First-principles data

We ran r²SCAN on SnZrS3Te (P2) (2:2 superlattice) and found that its average distance between Sn and its 4 nearest neighbours is 2.500 angstrom and its average distance between Zr and its 4 nearest neighbours is 2.504 angstrom.